Simulation summary

SevenNet-0 (machine-learned potential) gives a neutral Y monovacancy in trigonal In1 N3 Sc1 Y1 (P3m1) (24 atoms per supercell, pure elements as reference) an energy of formation of 5.9 eV.